First-principles data

Crystal, Symmetry, Case, Method, Result
scheelite ZrGeO4, -, at 5 GPa, PET-OMAD-S (machine-learned potential), elastic constant C44 79.25 GPa; ν (Hill average) 0.327; vL (polycrystal) 7.671 km s⁻¹; transverse sound velocity vt of the polycrystalline aggregate 3.886 km s⁻¹; θD from the mean sound velocity 598.8 K
Pb3Sb2S4Te2, R-3m, -, LDA, elastic constant C44 34.66 GPa; ν (Hill average) 0.251